Simulation summary

Within BEEF-vdW, TiSnTaSe6 in P3m1 (-2% biaxial strain in the (10-10) plane) is found to have a density of states within about 0.2 eV of the Fermi level of 0.364 states/eV per atom, an energy relative to the unstrained cell of 3.724 meV/atom and a mean in-plane stress, positive in tension of -1.155 GPa. Al₂Ga₂In₃P₇ in I4̄m2 was studied in PET-MAD-S 1.6+D3(BJ) (machine-learned potential), where its elastic constant C44 equals 53.01 GPa, its Poisson's ratio (Hill average) equals 0.273, its Vickers hardness (empirical estimate) equals 6.090 GPa, its longitudinal speed of sound in a polycrystal equals 5.662 km/s, its transverse speed of sound in a polycrystal equals 3.165 km/s and its elastic Debye temperature equals 373.1 K. Within rVV10, WZrSSe₃ in P3m1 is found to have a volume of 23 Å³ per atom. Within r²SCAN+SOC, MoTi₄ZrN₆ in P3m1 (remark: doubtful: it includes the strain energy of another functional's geometry) is found to have an energy of formation of -1.6 eV per atom. Within r2SCAN, Cu₃S₂Se in R3m (remark: without LO-TO splitting) is found to have a top optical phonon of 322 cm⁻¹. alpha-iron disilicide (-2% uniaxial strain along [001]) was studied in rVV10 (remark: without LO-TO splitting), where its top optical phonon equals 566 cm⁻¹. Be₂Cd₂S₃Se in Amm2 (at 5 GPa) was studied in optB86b-vdW, where its volume equals 19 Å³ per atom. Within r2SCAN, AgCNS in R3m (+1% uniaxial strain along [1-100]) is found to have a mean transverse strain of -0.413 %. Within LDA, InSn₂Au₃ in P6̄m2 is found to have a density of states within about 0.2 eV of the Fermi level of 0.337 states/eV per atom. Al₃CuRu₂W₂ in P4mm was studied in PET-MAD-S 1.6 (machine-learned potential), where its elastic constant C44 equals 85.91 GPa, its Poisson's ratio (Hill average) equals 0.325, its longitudinal speed of sound in a polycrystal equals 5.012 km/s, its transverse speed of sound in a polycrystal equals 2.552 km/s and its elastic Debye temperature equals 349.6 K. SrGaInS4 in P4/nbm was studied in HSE06+BSE, where its refractive index at 589 nm with excitons equals 2.484. Ta2VFe2Co in C2/m was studied in PET-OMat-S (machine-learned potential), where its volume equals 13 Å³ per atom. Within HSEsol, 1T-vanadium(IV) telluride in P3̄m1 is found to have a theoretical band gap of 0.0 eV. rhombohedral graphite (C) in R-3m (+2.25% shear strain between [1-100] and [11-20]) was studied in rVV10, where its energy relative to the unstrained cell equals 6.071 meV/atom and its shear stress equals 9.691 GPa. PbAg₂SrS₄ in I4̄2m (-1.5% uniaxial strain along [100]) was studied in HSE06 (remark: doubtful: the cells may differ in a second way, such as a distortion that only some of them made, so their differences needn't come from the stated change), where its volume equals 24 Å³ per atom. VRh2Cu in Ama2 was studied in PBEsol, where its energy of formation equals -0.3 eV per atom.